First-principles data

According to r2SCAN, MgNi₂WN₄ (space group #139) has a calculated energy band gap of 0.0 eV.